{"formula": "IrMn2Ge(110)", "sg": "F-43m, No. 216", "case": "6.2 Å film", "xc": "DFT (PBEsol)", "work function [eV]": 4.67}
{"formula": "ordered In0.5Al0.5N", "sg": "P3m1, No. 156", "xc": "r2SCAN meta-GGA", "calculated band gap [eV]": 1.37, "measured": "In0.5Al0.5N (alloy, wurtzite, P63mc): optical gap 2.56 eV (film, sputtered on sapphire, degenerate n-type 10^20-10^21 cm-3, Burstein-Moss shifted)"}
{"formula": "NiPdMn2", "case": "slab model of the (110) surface, about 8 Å thick (on the ordered crystal's own axes)", "xc": "DFT (PBEsol)", "lattice constant a [Å]": 4.052, "lattice constant b [Å]": 6.382, "mean distance to the nearest neighbour [Å]": 2.478, "height between the outermost atoms [Å]": 6.182}
{"formula": "ZrHfS2Te2", "sg": "Pm, No. 6", "case": "neutral vacant hafnium site (site 2 of 2), 24-atom cell, from the pure elements", "xc": "PBE+D3(BJ)", "formation energy [eV]": 4.74}
{"formula": "ordered Hf0.5Zr0.5Si(010)", "sg": "P21/m, No. 11", "case": "7.6 Å film", "xc": "DFT (PBE)", "mean distance to the nearest neighbour [Å]": 2.554, "distance between the film's outermost nuclei [Å]": 5.832, "shortest distance between two atoms [Å]": 2.417}
{"formula": "ZnS", "sg": "I-4m2, No. 119", "case": "neutral vacant zinc site, under -1.5% of biaxial strain in the (001) plane, 32-atom cell", "xc": "DFT (PBE)", "remark": "doubtful: the moment doesn't fit the electron count, so bands are partly filled on this k-mesh", "net spin moment of the cell [μB]": 0.889, "largest spin moment on one atom [μB]": 0.080}
{"formula": "In3PAs2(11-20)", "sg": "P3m1, No. 156", "case": "4.3 Å film", "xc": "DFT (PBE)", "electron affinity [eV]": 3.46}
{"formula": "AlPS2Se2", "sg": "P-4, No. 81", "case": "neutral vacant phosphorus site, 24-atom cell", "xc": "r²SCAN+rVV10", "largest spin moment on one atom [μB]": 0.134}